| compound | symmetry | case | experiment | method | remark | computed lowest direct band-gap energy E_dir [eV] |
|---|---|---|---|---|---|---|
| Ba2InNbO6 (barium indium niobium oxide) | P4/mmm, tetragonal | under biaxial strain of +3% in the (001) plane | - | HSE06@PBE | - | 3.292 |
| KScHf2O6 (potassium scandium hafnium oxide) | Pmm2, orthorhombic | - | - | HSE06 | - | 5.635 |
| W3MoSe6Te2 | - | nanosheet, uniaxially strained in-plane by +1%, normal to a shortest lattice vector | - | PBEsol | - | 1.375 |
| TiGe (titanium germanide) | F-43m, cubic | - | - | HSEsol | - | 0.636 |
| YScInN3 (yttrium scandium indium nitride) | Cm, monoclinic | - | - | mBJ | - | 2.168 |
| Y5Al2N7 | R-3m | - | - | RPBE | - | 0.802 |
| GeSi5 | Imm2 | - | - | GLLB-SC | - | 1.458 |
| MgCdSSe | P3m1, trigonal | under biaxial strain of -0.75% in the (0001) plane | - | HSE06@PBE | - | 2.531 |
| Al3As2PO12 | C2, monoclinic | - | - | PBE0@PBE | - | 6.907 |
| ZnSO4 | F-43m, cubic | - | - | GW (G0W0 from PBE) | - | 7.920 |
| Al2InGaO6 | R3 | on the lattice of Sc2InGaO6 | - | PBEsol | - | 2.049 |
| 3R-MoS2 | R3m, rhombohedral | under biaxial strain of +1% in the (0001) plane, other dimensions fixed | - | PBE+D3(BJ) | - | 1.663 |
| ReO3-type WO3 | - | - | WO3 (P21/c): smallest direct gap 3.5 eV (direct optical gap, photoelectrochemical) | PBE | - | 1.702 |
| TiZrN2O | Cc, monoclinic | under biaxial strain of -3% in the (001) plane, other dimensions fixed | - | r2SCAN | - | 2.198 |
| TlSe-type InTlTe2 | - | under biaxial strain of +2% in the (110) plane | - | r2SCAN | - | 0.744 |
| Cd2SeTe | P3m1, trigonal | - | - | GW (G0W0 from PBE) | - | 0.851 |
| MgBi2TiO6 (magnesium bismuth titanium oxide) | R-3, rhombohedral | under biaxial strain of -3% in the (0001) plane | - | WC | - | 2.423 |
| GaBP2 | Ima2, orthorhombic | - | - | PBEsol | - | 0.508 |
| Mg2STe | Cm, monoclinic | - | - | LDA | - | 1.383 |
| Ba2AlTaO6 (barium aluminum tantalum oxide) | Fm-3m, cubic | initial space group R-3 | - | PBEsol | - | 3.654 |
| zinc-blende SiSn | - | - | - | r2SCAN | - | 1.019 |
| cubic ZrSrO3 | Pm-3m, cubic | - | - | r²SCAN0 | - | 6.401 |
| wurtzite AlN | - | under uniaxial strain of +1.2% in the [11-20] direction | unstrained AlN (hexagonal, P63mc): band gap 6.28 eV (0 K) | GW (G0W0 from PBE) | - | 5.398 |
| rock-salt ScN | Fm-3m, cubic | - | smallest direct gap 2.1 eV (rock-salt) | HSE06 | doubtful: the step to a band edge, which was taken from another method's bands, may not hold here | 2.026 |